Computed values

compound & system & functional & remark & result \\
\hline
Pt(CH$_2$CHCH$_2$)$_2$* on Si-terminated PtSi(011) (b < a < c) at a preadsorbed Cl coverage of 5.7 nm⁻² & in-plane cell area 1.58 nm² & rev-vdW-DF2 & - & net atoms-in-molecules (AIM) charge of the adsorbate -1.21 e; work function shift upon adsorption -0.45 eV; upper end of the adsorbate's harmonic vibrational spectrum 3126 cm⁻¹ \\
gaseous In(OiPr)3 & name: triisopropoxoindium & binary-encounter-Bethe (BEB) theory on G0W0 levels//ωB97X-D3(BJ) & not checked against measurements & total electron-impact ionization cross section at 10 eV 0.0503 Å²; total electron-impact ionization cross section at 12 eV 1.06 Å²; total electron-impact ionization cross section at 15 eV 4.18 Å²; total electron-impact ionization cross section at 20 eV 11.9 Å²; total electron-impact ionization cross section at 30 eV 23.4 Å²; total electron-impact ionization cross section at 50 eV 33.4 Å² \\
isolated F atom on unsupported monolayer WSe$_2$ (1H phase) with one upper-surface Se vacancy & - & rev-vdW-DF2 on r2SCAN+rVV10 geometries & r2SCAN+rVV10 missed the one such barrier measured; bonds of the sheet break open; the atom probably desorbs more easily than it passes; partly strain, at r2SCAN+rVV10's lattice constant & translocation barrier from the upper-side landing site 4.74 eV; activation energy for crossing the sheet upward from its landing site 2.47 eV \\
amorphous In$_2$O$_3$ & In atom (neighbours O at 2.11, 2.12, 2.12 and 2.13 Å; H at 2.05 Å; nearest metal In at 3.27 Å; 2.05 Å from the defect) at interstitial H (charge -1; as H on metal; nearest metals In at 2.0 Å, In at 2.1 Å, In at 2.4 Å, In at 2.8 Å and In at 3.3 Å) & HSE06 ΔSCF on r2SCAN geometries & not checked against measurements; a learned potential made the glass; usually not the lowest form at this charge; without the cell's charged background, about 0.2 eV higher per unit of positive charge & In 3d XPS binding energy shift vs. the mean over In atoms in the defect-free film 0.32 eV \\